MgZnIn in P-6m2 / r2SCAN / mean atomic volume: 20.5 Å3/atom
Ba2MgF6 in P-3m1 / SevenNet-0 (machine-learned potential) / mean atomic volume: 15.0 Å3/atom
ScPoBr in Pmmn / BEEF-vdW / mean atomic volume: 34.5 Å3/atom
La2CoPdC in P4/mmm / PET-OMat-S (machine-learned potential) / mean atomic volume: 20.5 Å3/atom
NbS2Br2 in C2/m / MACE-MPA-0+D3(BJ) (machine-learned potential) / mean atomic volume: 23.5 Å3/atom
TiMoC in R3m / r²SCAN+SOC / mean atomic volume: 12.7 Å3/atom
Zr2TiSi2 in P4/mbm / SG4 / mean atomic volume: 17.3 Å3/atom
PtPdNi2 in R-3m / MACE-MPA-0 (machine-learned potential) / mean atomic volume: 13.5 Å3/atom
Mg2La8In in C2/m / PET-OMat-S (machine-learned potential) / mean atomic volume: 34.3 Å3/atom
Ca4ZnO5 in I4 / r2SCAN / mean atomic volume: 13.0 Å3/atom
Ti3Fe5RuSi3 in Imm2 / HSE06 / mean atomic volume: 11.5 Å3/atom
VNiGa in P63/mmc / MACE-MPA-0 (machine-learned potential) / mean atomic volume: 12.7 Å3/atom
Ba3As2S8 in P-3m1 / PBEsol+D3(BJ) / mean atomic volume: 24.7 Å3/atom
Pb4MgSeS4 in I4/m / PET-MAD-S 1.6 (machine-learned potential) / mean atomic volume: 25.7 Å3/atom
InAl4P4As in Imm2 / r²SCAN+D4 / mean atomic volume: 21.7 Å3/atom
L21 Co2FeSi / MACE-MPA-0 (machine-learned potential) / mean atomic volume: 11.1 Å3/atom